Computed values

CsO₁₂Se₂Ta₃ (P3̄m1, no. 164), geometry: r2SCAN by DD-r²SCANH with spin-orbit coupling → theoretical VBM–CBM gap 5.3 eV